Computed values

NF3 on fluorinated monoclinic HfO2(001) with F_br at 7.6 nm⁻², coverage 0.95 per nm², reacted: split into NO (with O from the surface, unbound) and 3 × F (on Hf), 3 F-N bonds opened; RPBE-D3//r²SCAN+rVV10 (remark: not checked against measurements; one of several forms of this termination; the surface is metastable, as it has a lower form; other products may be lower); reactive adsorption energy from the gas (negative if exothermic): -4.33 eV
tetragonal LuCu2Si2 (I4/mmm, tetragonal), r2SCAN lattice parameters and atomic positions; DFT (PBEsol); product ρλ of resistivity and mean free path (constant mean free path, along a): 17.5 ×10⁻¹⁶ Ω m²; product ρλ of resistivity and mean free path (constant mean free path, along c): 16.3 ×10⁻¹⁶ Ω m²; product ρλ of resistivity and mean free path (constant mean free path, from the conductivity's mean over directions): 17.1 ×10⁻¹⁶ Ω m²
gas-phase dissociation CuH(hfac)⁺ (rearranged) → Cu(hfac) + H⁺, hfac: hexafluoroacetylacetonato; ωB97M-V//ωB97X-D3(BJ) (remark: not checked against measurements); dissociation energy at 0 K: 8.01 eV
polar orthorhombic (Pca21) HfO2 with La on 3.12% of the cation sites, Gd on 3.12% of the cation sites and compensating vacancies on 1.56% of the O sites, stress-free, one quasi-random Hf30LaGdO63 cell; r²SCAN+rVV10 (remark: not checked against measurements); lattice constant a: 5.254 Å; lattice constant b: 5.036 Å; lattice constant c: 5.080 Å
the gas-phase dissociation MgH(OH) → MgH + OH; r²SCAN-D4//ωB97X-D3(BJ) (remark: not checked against measurements); bond dissociation energy at 0 K: 4.55 eV
amorphous In-Ga oxide (In:Ga = 1:1), Ga atom (bonded to 5 O; 3.51 Å from the defect) at an O vacancy holding one H (charge -1; as H on metal; the missing O was bonded to 1 In and 2 Ga; nearest metals In at 1.5 Å, Ga at 1.7 Å, Ga at 2.7 Å, Ga at 3.5 Å and In at 3.7 Å); HSE06 on r²SCAN geometries (remark: such values missed their lab check; a learned potential made the glass; metals trap two of the electrons, and in HSE06 such forms are almost never as stable as charge +1; the sign means little, as η is near 1); quadrupole coupling C_Q of ⁷¹Ga: -13.5 MHz
gaseous GaH2Cl⁺, doublet, cation of: chlorodihydridogallium; ωB97X-D3(BJ); highest Hirshfeld spin population on one H atom: 0.38; Hirshfeld spin population on the Cl atom: 0.43
OH-terminated amorphous InGaZnO4 (6.9 OH nm⁻²), adsorbed product of the step O-H* + SiMe3(NMe2) → O-SiMe3* + HNMe2, coverage 0.86 × 10¹⁴ cm⁻²; r²SCAN on r²SCAN+rVV10 geometries (remark: one small patch, and a learned potential made the glass; the surface is metastable, as it has a lower form; the product may have lower forms); shift of the vacuum level by the adsorbate (relative to the adsorbate-free surface): 0.09 eV